Computed values

| Compound | Space group | Case | Theory | γ_surf [J/m^2] |
|---|---|---|---|---|
| KBiS2 | R-3m | (10-10) surface, 10.8 Å film | DFT (PBE) | 0.5 |